- amorphous SiO$_{2}$ surface with 4.1 OH groups per nm², band of the antisymmetric Si-O stretch of OH bonded to Si (mixed with the bend of OH bonded to Si; one mode per cell) at the reacting site before the step O-H* + (O)2Hf(C5H5)(NMe2)* → (O)3Hf(C5H5)* + HNMe2 (earlier: HfCp(NMe2)3 binds at O-H and loses NMe2 as HNMe2, then the grafted group loses NMe2 as HNMe2 to another O-H), A$_{cell}$ = 1.5 nm²: PBEsol (remark: one small patch, and a learned potential made the glass) d$_{avg}$ of the bonds involved in the stretching mode 1.614 Å